Calculated properties

Q: What does r2SCAN meta-GGA give for monoclinic CaAl2TaS6 (P2/m, No. 10)?
A: The net spin moment is 0.00 Bohr magnetons per atom.